r2SCAN+U gives Mo16Mg8O31N (P1) a bulk modulus B_0 of 158 GPa.
DFT (r2SCAN) predicts that Co12Nb2P7 (P-6) has a crystal elongation from the Wulff construction of 1.01, a flatness of the equilibrium crystal habit of 1, an average surface energy γ_avg of the Wulff particle of 2.03 J m-2, a formation energy of a 5-nanometer particle of -0.414 eV per atom and an ECS sphericity of 0.95.
DFT (r2SCAN) gives the (102) surface of GaAlSb2 (I-42d) a surface energy of 0.61 J m-2.
SCAN gives NbTiO4 (Pc) a magnetic moment per atom of 0.17 μ_B/atom.
DFT (r2SCAN) gives CsCl-type MnV a bulk modulus B_0 of 91 GPa.
LAK gives Zn7Mg8BaSi16P32 (P-4) a density of 2.79 g/cc and an energy relative to the most stable decomposition products of 52 meV/atom.
r2SCAN+rVV10 gives Ta4MnAg5Cs10Te20 (Fdd2) (remark: the magnetic order is undecided) a highest magnetic moment on any atom of 3.92 Bohr magnetons, a saturation magnetic polarisation J_s of 0.03 T and an energy of the lowest non-ferromagnetic order relative to the ferromagnetic state of 0.0 meV per magnetic atom.
DFT (r2SCAN) gives In8Rh8RuNi7Mg8 (F-43m) a magnetic moment per atom of 0.00 μ_B/atom.
DFT (r2SCAN) predicts that MnFe3N4 (P-4m2) has a density of 5.32 g/cc, an atomization energy per atom of 4.78 eV per atom and a D(E_F) of 0.196 per eV per atom.
r2SCAN+rVV10 gives arsenopyrite-type RuSbTe (P21/c) a bulk modulus B_0 of 120 GPa.
the study of doping limits (r2SCAN, against HSE06's band edges) gives NbO5P (P212121) a p-type doping limit above the VBM of 1.49 eV.
DFT (r2SCAN) predicts that CoLa2LiO6 (P21/c) has an energy relative to the most stable decomposition products of -9 meV/atom.